First-principles data

Within HSE, a complex of Ta replacing Hf and La replacing Hf (TaHf–LaHf) in monoclinic HfO2 (space group P21/c, #14) (charge +1, spin 1/2, about C1 symmetry, nucleus: Hf with 7 O at 2.03 to 2.28 Å, 3.89 Å from the atom with the most spin) is found to have a net unpaired spin inside the atomic Voronoi polyhedron of 0.004 electrons, a net p-electron spin within the atom's projector augmented-wave sphere of 0.001 electrons and a d-projected spin magnetization within the atom's PAW sphere of 0.002 electrons.